{"formula": "CH2CCHCCH(a) → CH2CCH(a) + CHC(a) at the Al-terminated RuAl(100) surface", "xc": "r²SCAN+rVV10//rev-vdW-DF2", "remark": "not checked against measurements", "reaction energy for separately adsorbed reactants and products [eV]": 0.74}
{"formula": "*CH3C(CH2)O → *CH3C(CH)O + *H on the N/Ti-terminated TiN(100) facet", "xc": "RPBE//rev-vdW-DF2", "remark": "not checked against measurements", "reaction energy for separately adsorbed reactants and products [eV]": 0.88}
{"formula": "polar orthorhombic (Pca21) HfO2 with Mg on 9.38% of the cation sites and compensating vacancies on 4.69% of the O sites", "case": "zero external stress, random alloy modelled by one Hf29Mg3O61 SQS", "xc": "LDA", "remark": "not checked against measurements", "ε∞ (mean)": 4.94}
{"formula": "amorphous Ga-Zn oxide (Ga:Zn = 2:1)", "case": "Zn atom (neighbours O at 1.93, 1.99 and 2.09 Å; H at 1.72 Å; nearest metal Zn at 2.71 Å; 1.72 Å from the defect) at interstitial H (charge -1; as H on metal; nearest metals Zn at 1.7 Å, Zn at 1.8 Å, Zn at 1.9 Å, Ga at 3.1 Å and Ga at 3.5 Å)", "xc": "r2SCAN", "remark": "not checked against measurements; a learned potential made the glass; usually not the lowest form at this charge; includes a lasting rearrangement of the glass; without the cell's charged background, about 0.2 eV higher per unit of positive charge; with the core hole its sign may differ", "Zn 1s binding energy shift in the initial-state approximation, relative to the Zn mean in the pristine film [eV]": 0.34, "initial-state chemical shift of the Zn 1s XPS binding energy from the same atom's defect-free value [eV]": 0.77}